{"compound": "Cu2F5", "space_group": "#15", "method": "r2SCAN meta-GGA", "elastic constant C44 [GPa]": 76.5, "elastic constant C55 [GPa]": 27.5, "elastic constant C66 [GPa]": 30.2, "elastic constant C15 [GPa]": -1.3, "elastic constant C25 [GPa]": -13.9, "elastic constant C35 [GPa]": -21.0}
{"compound": "C14H9BrN2", "space_group": "#4", "method": "r2SCAN+rVV10", "elastic constant C11 [GPa]": 18.0, "elastic constant C12 [GPa]": 12.3, "elastic constant C13 [GPa]": 7.8, "elastic constant C22 [GPa]": 19.3, "elastic constant C23 [GPa]": 8.7, "elastic constant C33 [GPa]": 23.2}
{"compound": "Nb2CuSi2", "space_group": "#12", "method": "r2SCAN meta-GGA", "elastic constant C11 [GPa]": 303, "elastic constant C12 [GPa]": 149, "elastic constant C13 [GPa]": 116, "elastic constant C22 [GPa]": 300, "elastic constant C23 [GPa]": 153, "elastic constant C33 [GPa]": 336}
{"compound": "Ca10(AsO4)6Se", "space_group": "P-3", "method": "r2SCAN meta-GGA", "elastic constant C11 [GPa]": 128, "elastic constant C12 [GPa]": 54.0, "elastic constant C13 [GPa]": 56.4, "elastic constant C33 [GPa]": 159, "elastic constant C44 [GPa]": 40.1, "elastic constant C14 [GPa]": 0.8}